Computed values

DFT-PBE run on MgZnTe2 (I-42d) finished: magnetic moment = 0.0 μB per atom
DFT-r2SCAN run on monoclinic PbCd4HfO8 (P2/m) finished: magnetic moment = 0.0 μB per atom
r2SCAN+U+rVV10 run on rhombohedral Mn3TeO6 (R-3) finished: magnetic moment = 0.0 μB per atom
r2SCAN+rVV10 run on hexagonal Cs3MnBr5 (P63/mcm) finished: magnetic moment = 0.0 μB per atom
DFT-r2SCAN run on cubic CaEu3S4 (Pm-3m) finished: magnetic moment = 2.6 μB per atom
DFT-PBE run on monoclinic Zn3Mn5O8 (C2) finished: magnetic moment = 0.3 μB per atom
DFT-PBE run on Tl4Te3S8 (R-3m) finished: magnetic moment = 0.0 μB per atom
DFT-r2SCAN run on orthorhombic Mn3Ni2Ga (Pmmm) finished: magnetic moment = 1.7 μB per atom
DFT-PBE run on rhombohedral HoZnPO (R-3m) (remark: 4f moments left out) finished: magnetic moment = 0.0 μB per atom
r2SCANh run on monoclinic K2AgF6 (C2/m) finished: magnetic moment = 0.0 μB per atom
DFT-r2SCAN run on monoclinic PbSnMo2S6 (Pc) finished: magnetic moment = 0.0 μB per atom
r2SCAN+rVV10 run on monoclinic ZrMoI7 (C2/m) finished: magnetic moment = 0.0 μB per atom
DFT-r2SCAN run on SrPb2TeO6 (R-3) finished: magnetic moment = 0.0 μB per atom
DFT-PBE run on triclinic Cs3Ag2Cd3F12 (P1) finished: magnetic moment = 0.0 μB per atom
r2SCAN+rVV10 run on tetragonal EuYBi (I4/mmm) finished: magnetic moment = 2.7 μB per atom
DFT-PBE run on orthorhombic LiSrAs (Pnma) finished: magnetic moment = 0.0 μB per atom
r2SCAN+U run on triclinic HgGa2CrCl8 (P-1) finished: magnetic moment = 0.0 μB per atom
HSEsol run on hexagonal SrAuP (P63/mmc) finished: magnetic moment = 0.0 μB per atom
r2SCAN+rVV10 run on orthorhombic RbNaCdSe2 (Cccm) finished: magnetic moment = 0.0 μB per atom
DFT-PBE run on tetragonal FeTaO4 (I41md) finished: magnetic moment = 0.0 μB per atom
r2SCAN+U run on monoclinic Fe4Cr2O9 (Cc) finished: magnetic moment = 0.0 μB per atom
DFT-HSE06 run on tetragonal Hf3GeO8 (I-42m) finished: magnetic moment = 0.0 μB per atom
DFT-r2SCAN run on rhombohedral CaMn(CO3)2 (R-3) finished: magnetic moment = 0.0 μB per atom
DFT-r2SCAN run on orthorhombic LiEuSb (Pnma) finished: magnetic moment = 2.3 μB per atom